Simulation summary

When monoclinic MgSe2 [C2/m] is calculated with HSE03, the calculated energy band gap is 0.59 eV.

When Sn4CdS3Se2 [I4mm] (on the lattice of Pb4CdS3Se2) is calculated with SevenNet-0 (machine-learned potential) (remark: without LO-TO splitting), the highest phonon wavenumber at q = 0 (without LO–TO splitting) is 237 cm^-1.

We ran HSE06 hybrid DFT on tetragonal Ba2Lu2O5 [P4/mmm] (+1.5% biaxial strain in the (001) plane) and found that its calculated energy band gap is 3.43 eV.

When LaZnGe [Imma] is calculated with DFT (PBEsol), the mean atomic volume is 22.5 Å³ per atom.

We ran SevenNet-l3i5+D3(BJ) (machine-learned potential) on tetragonal SrCaSF2 [I4mm] (1 + 1 superlattice) and found that its highest Gamma-point phonon wavenumber of the calculated cell is 354.9 cm^-1.

We ran PET-MAD-S 1.6 (machine-learned potential) on orthorhombic PbZn3SeTe3 [Pmm2] and found that its mean atomic volume is 31.1 Å³ per atom.

When cubic Mo6RuAg [Pm-3] is calculated with r2SCAN+D3(BJ)-ATM, the mean atomic volume is 15.4 Å³ per atom.

When tetragonal La2PtO2 [I4/mmm] is calculated with WC, the formation energy from the elements is -2.63 eV per atom.

We ran SCAN+rVV10 on orthorhombic ScSbS2F2 [Pmn2_1] and found that its formation energy from the elements is -2.20 eV per atom.

We ran LAK on CdGa2SiAs4 [I-42m] and found that its electron effective mass m* is 0.09 mₑ.

We ran DFT-LDA on rhombohedral RbAuF6 [R-3] and found that its ε_∞ (isotropic average) is 2.573, its n_avg (long-wavelength limit, mean over directions) is 1.604 and its n_e − n_o is 0.027.

We ran MACE-MPA-0 (machine-learned potential) on MgCo2B2 [I4/mmm] and found that its modulus of rigidity (Hill average) is 100.3 GPa, its Hill Young's modulus E_H is 250.3 GPa, its C11 is 285.2 GPa, its C12 is 126.9 GPa, its C13 is 107.4 GPa and its C33 is 243.8 GPa.

We ran r2SCAN+D3(BJ)-ATM on hexagonal NbCu2Al [P6_3/mmc] and found that its mean density of states in a window of roughly ±0.2 eV centred on E_F is 0.289 states/eV per atom.

We ran HSE03 on orthorhombic Cu3Zn2Al [Cmmm] (remark: without LO-TO splitting) and found that its highest phonon wavenumber at q = 0 (without LO–TO splitting) is 284 cm^-1.

When monoclinic ordered Sn0.5Ge0.5S0.25Te0.25Se0.5 [Pm] is calculated with rVV10, the mean atomic volume is 27.6 Å³ per atom.

We ran PBEsol+DMFT on orthorhombic TiMoCu2 [Imm2] (on the lattice of TiMoAl2) and found that its largest persistent d-electron local moment in the paramagnet is 0.406 μ_B, its largest equal-time local magnetic moment of any d shell is 1.885 μ_B and its mass enhancement m*/m is 1.238.

When Zn2AlIn3O8 [R-3m] is calculated with DFT (PBEsol), the electron effective mass m* is 0.21 mₑ.

We ran HSE06 hybrid DFT on MgHfNiZn [F-43m] and found that its mean atomic volume is 15.9 Å³ per atom.

When NbCo2Zn [Fm-3m] is calculated with r2SCAN+SOC, the total magnetic moment per atom is 0.26 μ_B/atom.

When tetragonal TaZnBi [I4/mmm] is calculated with PET-OMat-S (machine-learned potential), the formation energy from the elements is 0.14 eV per atom.

We ran r2SCAN meta-GGA on tetragonal Ba2CdWO6 [I4/m] and found that its mean atomic volume is 14.6 Å³ per atom.

We ran DFT (PBEsol) on trigonal InGa5PBi5 [P3m1] and found that its formation energy from the elements is 0.07 eV per atom.

We ran DFT (PBEsol) on tetragonal Ba2V2Se2OF2 [I4/mmm] (+1.5% uniaxial strain along [100]) (remark: not the ground state; doubtful) and found that its mean atomic volume is 18.0 Å³ per atom.

When cubic ordered Rb0.5K0.5Br [Fm-3m] (on the lattice of RbKCl2) is calculated with DFT (PBEsol) (remark: without LO-TO splitting), the highest phonon wavenumber at q = 0 (without LO–TO splitting) is 121 cm^-1.